Calculated properties

| compound | symmetry | system | method | mean nearest-neighbor separation [Å] | geometric slab thickness excluding atomic radii [Å] | shortest interatomic contact [Å] |
|---|---|---|---|---|---|---|
| (101)-oriented thallium monoselenide surface | No. 140 | 7.8 Å thick film | LDA | 2.721 | 5.794 | 2.482 |